Computed values

(110) CoSbTe surface (space group Pmn2₁, no. 31), slab: large; DFT (r2SCAN); ΔE_H* (r2SCAN): -0.16 eV; ΔE_Cl* (r2SCAN): -0.62 eV; r²SCAN adsorption energy difference ΔE_H* − ΔE_Cl*: 0.46 eV
(110) CuTi₂Sb₃ surface (space group P4̄m2, no. 115), slab: large; DFT (r2SCAN); ΔE_H* (r2SCAN): -0.30 eV; CH₃ adsorption energy (r2SCAN): 0.95 eV; ΔE(H*) − ΔE(CH₃*) computed with r2SCAN: -1.25 eV
(210) W₃TaB₄ surface (space group Pm, no. 6); DFT (r2SCAN); ΔE_H* (r2SCAN): -0.32 eV; NH₂ adsorption energy (r2SCAN): -0.92 eV; ΔE(H*) − ΔE(NH₂*) computed with r2SCAN: 0.60 eV
(010) AlMoB MAB phase surface; DFT (r2SCAN); ΔE_H* (r2SCAN): -0.73 eV
(010) orthorhombic Mn₂B surface; DFT (r2SCAN); ΔE_H* (r2SCAN): -0.81 eV; ΔE_N* (r2SCAN): -1.20 eV; r²SCAN adsorption energy difference ΔE_H* − ΔE_N*: 0.39 eV
(001) Pb₁₃Pd₄Ca₃ surface (space group Pmma, no. 51); DFT (r2SCAN); ΔE_H* (r2SCAN): 0.62 eV; CO adsorption energy (r2SCAN): -0.03 eV; ΔE(H*) − ΔE(CO*) computed with r2SCAN: 0.66 eV
(0001) Sn₂InIr₆B₃ surface (space group P6̄2m, no. 189); DFT (r2SCAN); ΔE_H* (r2SCAN): -0.59 eV; ΔE_S* (r2SCAN): -1.98 eV; r²SCAN adsorption energy difference ΔE_H* − ΔE_S*: 1.38 eV
(001) Bi₂Cu₂Nb₃ surface (space group I4/mmm, no. 139), slab: large; DFT (r2SCAN); ΔE_H* (r2SCAN): 0.94 eV
NiPt2GaSb2 (space group P63/mmc), (10-10) surface; DFT (r2SCAN); ΔE_H* (r2SCAN): -0.41 eV
(100) InNi₄Y surface (space group F4̄3m, no. 216); DFT (r2SCAN); ΔE_H* (r2SCAN): -0.69 eV; NH₂ adsorption energy (r2SCAN): -0.85 eV; ΔE(H*) − ΔE(NH₂*) computed with r2SCAN: 0.16 eV
(101̄0) hexagonal PbPt surface; DFT (r2SCAN); ΔE_H* (r2SCAN): -0.38 eV; CO adsorption energy (r2SCAN): -1.17 eV; ΔE(H*) − ΔE(CO*) computed with r2SCAN: 0.79 eV
NaLuPt6Au2B2 (space group P6/mmm), (0001) surface, slab: large; DFT (r2SCAN); ΔE_H* (r2SCAN): -0.47 eV; ΔE_S* (r2SCAN): -1.33 eV; r²SCAN adsorption energy difference ΔE_H* − ΔE_S*: 0.87 eV
Zr6Ge2Si9P (space group Cmcm), (010) surface; DFT (r2SCAN); ΔE_H* (r2SCAN): -0.69 eV; ΔE_S* (r2SCAN): -0.62 eV; r²SCAN adsorption energy difference ΔE_H* − ΔE_S*: -0.07 eV
(001) In₅Cu₄Nb surface (space group P4/mmm, no. 123), slab: large; DFT (r2SCAN); ΔE_H* (r2SCAN): 0.17 eV
(101̄0) Zr₃Te₄ surface (space group P6₃/m, no. 176), slab: large; DFT (r2SCAN); ΔE_H* (r2SCAN): -1.37 eV
(011̄2) Pt₃Pd₅SiAs₁₅ surface (space group R3, no. 146), slab: large; DFT (r2SCAN); ΔE_H* (r2SCAN): -0.38 eV; ΔE_S* (r2SCAN): -0.18 eV; r²SCAN adsorption energy difference ΔE_H* − ΔE_S*: -0.20 eV
(001) Al₆Ga₁₁ZnNi₁₈ surface (space group Pm, no. 6), slab: large; DFT (r2SCAN); ΔE_H* (r2SCAN): -0.45 eV; ΔE_Cl* (r2SCAN): -1.09 eV; r²SCAN adsorption energy difference ΔE_H* − ΔE_Cl*: 0.63 eV
Al₅Cu₂Ni₃ (space group R3̄m, no. 166), slab: large; DFT (r2SCAN); ΔE_H* (r2SCAN): -0.34 eV; CH₃ adsorption energy (r2SCAN): 0.90 eV; ΔE(H*) − ΔE(CH₃*) computed with r2SCAN: -1.25 eV
(110) Be₂CuNi surface (space group Fm3̄m, no. 225), slab: large; DFT (r2SCAN); ΔE_H* (r2SCAN): -0.63 eV; CH₃ adsorption energy (r2SCAN): 0.40 eV; ΔE(H*) − ΔE(CH₃*) computed with r2SCAN: -1.04 eV
(001) Zr₄Mg₃N₇ surface (space group I4/mmm, no. 139), slab: large; DFT (r2SCAN); ΔE_H* (r2SCAN): 0.71 eV
Ni9CdInSnN3 (space group Amm2); DFT (r2SCAN); ΔE_H* (r2SCAN): -0.44 eV
(131) Ti₃FeMg₂N₆ surface (space group C2/m, no. 12), slab: large; DFT (r2SCAN); ΔE_H* (r2SCAN): -0.48 eV; OH adsorption energy (r2SCAN): -0.44 eV; ΔE(H*) − ΔE(OH*) computed with r2SCAN: -0.04 eV
(100) AlY₃Br₃ surface (space group Pm3̄m, no. 221); DFT (r2SCAN); ΔE_H* (r2SCAN): -0.32 eV
(111) Cu surface (space group Fm3̄m, no. 225); DFT (r2SCAN); ΔE_H* (r2SCAN): -0.30 eV; CO adsorption energy (r2SCAN): -0.94 eV; ΔE(H*) − ΔE(CO*) computed with r2SCAN: 0.64 eV